Computed values

transition-state theory on rev-vdW-DF2//r2SCAN+rVV10 gives HfCl4 adsorbed on a full inhibitor layer of CF3COOH (bound by CF3COOH → C2OF3* + O* + ½ H2; 3.4 per nm²) on clean W(110) (1.48 nm² supercell) (remark: not checked against measurements; with estimated vibrations) an Arrhenius E_a for molecular desorption at 250 °C of 0.86 eV, a decadic logarithm of the molecular desorption rate constant in s⁻¹ at 150 °C of 8.1, a decadic logarithm of the molecular desorption rate constant in s⁻¹ at 250 °C of 10.1 and a decadic logarithm of the molecular desorption rate constant in s⁻¹ at 350 °C of 11.4.
transition-state theory on HSE06-D3(BJ)//r2SCAN+rVV10 predicts that tetrakis(tert-butoxo)hafnium adsorbed on a full inhibitor layer of trimethoxy(propyl)silane (bound by Si(nPr)(OMe)3 + H* → SiC5H13O2* + CH4O; 2.5 per nm²), less one molecule per cell, on amorphous HfO2 surface with an OH density of 6.7 nm⁻² (1.19 nm² supercell) (remark: not checked against measurements; crowded by its periodic images; one patch of a glass that a learned potential made; with estimated vibrations) has an Arrhenius E_a for molecular desorption at 250 °C of 1.10 eV, a decadic logarithm of the molecular desorption rate constant in s⁻¹ at 150 °C of 7.7, a decadic logarithm of the molecular desorption rate constant in s⁻¹ at 250 °C of 10.2 and a decadic logarithm of the molecular desorption rate constant in s⁻¹ at 350 °C of 11.9.
transition-state theory on r2SCAN+rVV10 gives MoCl5 adsorbed on a full inhibitor layer of benzaldehyde (bound by benzaldehyde → C7H5O* + ½ H2; 2.0 per nm²) on bare Mo(110) (1.54 nm² cell) (remark: not checked against measurements; with estimated vibrations) an Arrhenius E_a for molecular desorption at 400 °C of 2.87 eV, a log10 of the pre-exponential factor for molecular desorption in s⁻¹ at 400 °C of 18.1, a decadic logarithm of the molecular desorption rate constant in s⁻¹ at 250 °C of -9.7, a decadic logarithm of the molecular desorption rate constant in s⁻¹ at 400 °C of -3.4 and a decadic logarithm of the molecular desorption rate constant in s⁻¹ at 550 °C of 0.4.
transition-state theory on rev-vdW-DF2//r2SCAN+rVV10 predicts that (cyclopentadienyl)tris(dimethylamido)hafnium adsorbed on a full inhibitor layer of HCOOH (bound by HCOOH → CHO2* + ½ H2; 6.7 per nm²), less one molecule per cell, on bare Cu(111) (1.48 nm² cell) (remark: not checked against measurements; the inhibitors move aside, over an unknown barrier; with estimated vibrations) has an Arrhenius E_a for molecular desorption at 250 °C of 0.85 eV, a decadic logarithm of the molecular desorption rate constant in s⁻¹ at 150 °C of 9.3, a decadic logarithm of the molecular desorption rate constant in s⁻¹ at 250 °C of 11.3 and a decadic logarithm of the molecular desorption rate constant in s⁻¹ at 350 °C of 12.6.
transition-state theory on r2SCAN+rVV10 gives RuO4 adsorbed on a full inhibitor layer of acetic acid (bound by AcOH + NH2* → C2H3O2* + NH3; 4.3 per nm²), less one molecule per cell, on a-Si3N4 surface bearing 4.3 NH2 groups and 4.3 NH groups per nm² (1.16 nm² supercell) (remark: not checked against measurements; one patch of a glass that a learned potential made; the slab has a lower form; with estimated vibrations) an Arrhenius E_a for molecular desorption at 250 °C of 0.57 eV, a log10 of the pre-exponential factor for molecular desorption in s⁻¹ at 250 °C of 15.4, a decadic logarithm of the molecular desorption rate constant in s⁻¹ at 150 °C of 8.6, a decadic logarithm of the molecular desorption rate constant in s⁻¹ at 250 °C of 9.9 and a decadic logarithm of the molecular desorption rate constant in s⁻¹ at 350 °C of 10.8.
transition-state theory on rev-vdW-DF2//r2SCAN+rVV10 gives RuO4 adsorbed on a full inhibitor layer of butanoic acid (bound by nPrCOOH + OH* → C4H7O2* + H2O; 3.4 per nm²), less one molecule per cell, on amorphous SiO2 surface with an OH density of 4.1 nm⁻² (1.45 nm² supercell) (remark: not checked against measurements; one patch of a glass that a learned potential made; the slab has a lower form; with estimated vibrations) an Arrhenius E_a for molecular desorption at 250 °C of 0.27 eV, a decadic logarithm of the molecular desorption rate constant in s⁻¹ at 150 °C of 12.1 and a decadic logarithm of the molecular desorption rate constant in s⁻¹ at 250 °C of 12.8.
transition-state theory on r2SCAN+rVV10 gives tricarbonyl(2,3-dimethylbutadiene)ruthenium adsorbed on a full inhibitor layer of acetylacetone (enol) (bound by Hacac → C5H7O2* + ½ H2; 2.5 per nm²), less one molecule per cell, on clean Ru(0001) (1.57 nm² supercell) (remark: not checked against measurements; it binds more strongly between the inhibitors; the inhibitors move aside, over an unknown barrier; with estimated vibrations) an Arrhenius E_a for molecular desorption at 250 °C of 1.00 eV, a log10 of the pre-exponential factor for molecular desorption in s⁻¹ at 250 °C of 19.8, a decadic logarithm of the molecular desorption rate constant in s⁻¹ at 150 °C of 7.9, a decadic logarithm of the molecular desorption rate constant in s⁻¹ at 250 °C of 10.2 and a decadic logarithm of the molecular desorption rate constant in s⁻¹ at 350 °C of 11.7.
transition-state theory on rev-vdW-DF2//r2SCAN+rVV10 predicts that butanethiol adsorbed on TiN(111), with a full layer of O in the places of the next N, and H on one O in three (0.93 nm² cell) (remark: not checked against measurements) has an Arrhenius E_a for molecular desorption at 250 °C of 0.68 eV, a decadic logarithm of the molecular desorption rate constant in s⁻¹ at 150 °C of 9.5, a decadic logarithm of the molecular desorption rate constant in s⁻¹ at 250 °C of 11.1, a decadic logarithm of the molecular desorption rate constant in s⁻¹ at 350 °C of 12.1 and a decadic logarithm of the molecular desorption rate constant in s⁻¹ at 450 °C of 12.8.
transition-state theory on optB88-vdW//r2SCAN+rVV10 predicts that Mo(CO)6 adsorbed on a full inhibitor layer of CF3COOH (bound by CF3COOH + OH* → C2O2F3* + H2O; 3.6 per nm²), less one molecule per cell, on amorphous Al2O3 surface with an OH density of 7.2 nm⁻² (1.11 nm² supercell) (remark: not checked against measurements; one patch of a glass that a learned potential made; the slab has a lower form; with estimated vibrations) has an Arrhenius E_a for molecular desorption at 250 °C of 1.11 eV, a decadic logarithm of the molecular desorption rate constant in s⁻¹ at 150 °C of 3.4, a decadic logarithm of the molecular desorption rate constant in s⁻¹ at 250 °C of 6.0 and a decadic logarithm of the molecular desorption rate constant in s⁻¹ at 350 °C of 7.7.
transition-state theory on rev-vdW-DF2//r2SCAN+rVV10 predicts that tricarbonyl(trimethylenemethane)ruthenium adsorbed on a full inhibitor layer of butanethiol (bound by BuSH + OH* → C4H9S* + H2O; 2.7 per nm²) on amorphous TiO2 with 4.1 OH per nm² (1.46 nm² cell) (remark: not checked against measurements; one patch of a glass that a learned potential made; with estimated vibrations) has an Arrhenius E_a for molecular desorption at 250 °C of 0.54 eV, a decadic logarithm of the molecular desorption rate constant in s⁻¹ at 150 °C of 11.1 and a decadic logarithm of the molecular desorption rate constant in s⁻¹ at 250 °C of 12.3.